First-principles data

SrCa<sub>2</sub>In<sub>2</sub>Ge (strontium calcium indium germanide) (space group Cmcm), v<sub>In</sub><sup>×</sup>, 36-atom cell, chemical potentials of the pure elements / optB88-vdW (remark: doubtful: it includes the strain energy of another functional's geometry) / defect formation enthalpy ΔH<sub>f</sub>: 1.36 eV
Sc<sub>3</sub>HfCu<sub>2</sub> intermetallic (space group P4/mmm) / DFT-PBEsol / ΔE<sub>f</sub>: -0.16 eV atom⁻¹
VCr<sub>2</sub>Mn intermetallic (space group I4/mmm), Cd<sub>Mn</sub>, 1 of 8 replaced / PBEsol+DMFT / highest long-lived on-site d-electron moment in the paramagnetic (PM) phase: 0.279 Bohr magnetons / maximum instantaneous local moment of a d shell: 2.035 Bohr magnetons
Ti<sub>5</sub>WCo<sub>4</sub> intermetallic (space group P4/mmm), (1 1 0)-oriented surface, 6.4 Å thick film / DFT-r2SCAN / surface energy: 2.24 J/m²
Cu<sub>3</sub>NiTe<sub>4</sub> (copper nickel telluride) (space group P-43m), Sb<sub>Te</sub>, 1 of 16 replaced / DFT-r2SCAN (remark: doubtful: it includes the strain energy of another functional's geometry) / energy of substitution: 0.59 eV
Sc2InAlN4 (space group P4/mmm) / DFT-r2SCAN / cell length a: 3.155 angstrom / unit-cell parameter c: 8.903 angstrom
KPb<sub>2</sub>C<sub>2</sub>O<sub>6</sub>F (space group P6<sub>3</sub>/mmc), ultrathin sheet, 2-layer-thick film / HSE06+D3 / mean nearest-neighbour distance: 1.657 angstrom / thickness between the outermost atoms: 11.69 angstrom / average interlayer spacing: 7.062 angstrom
AgCuZn<sub>2</sub> intermetallic (space group R-3m), (11-20)-oriented surface, 6.9 Å thick film / SOGGA / WF: 4.26 eV
ordered TaWS<sub>3.5</sub>Te<sub>0.5</sub> (space group P1) / optB88-vdW / average DOS within approximately ±0.4 eV of the Fermi level: 0.459 states/eV per atom
ordered Sc<sub>2</sub>Cd<sub>0.5</sub>Zn<sub>0.5</sub>O<sub>4</sub> (space group F-43m), Cd<sub>Sc</sub><sup>×</sup>, 28-atom cell, chemical potentials of the pure elements / DFT-HSE06 (remark: doubtful: it includes the strain energy of another functional's geometry) / defect formation enthalpy ΔH<sub>f</sub>: 9.05 eV
ScZn<sub>2</sub>BiO<sub>6</sub> (scandium zinc bismuth oxide) (space group R3) / DD-PBE0 / theoretical energy gap between occupied and unoccupied states: 3.160 eV
V2CoPd (space group P4/mmm) / HSE12s / average DOS within approximately ±0.2 eV of the Fermi level: 0.684 states/eV per atom / ⟨v<sub>F</sub>⟩: 4.679 10⁵ m/s
A15 Ta<sub>3</sub>Sn / optB88-vdW / average DOS within approximately ±0.4 eV of the Fermi level: 1.037 states/eV per atom
Rh<sub>2</sub>Co intermetallic, film, in (0001) orientation,, approximately 13 Å thick, {111} in cubic notation / DFT (LDA) / average DOS within approximately ±0.2 eV of the Fermi level: 1.611 states/eV per atom / spin polarization P close to the Fermi level: -14.63 % / maximum site-projected spin moment: 1.579 Bohr magnetons
TaNbN2 (space group P-3m1), S substituting for N, 25% S / WC / average DOS within approximately ±0.4 eV of the Fermi level: 0.433 states/eV per atom
GdNiAl (space group P-62m), (10-10) surface, 17.7 Å film / HISS / average DOS within approximately ±0.2 eV of the Fermi level: 0.495 states/eV per atom / spin polarization P close to the Fermi level: 19.02 % / maximum site-projected spin moment: 7.277 Bohr magnetons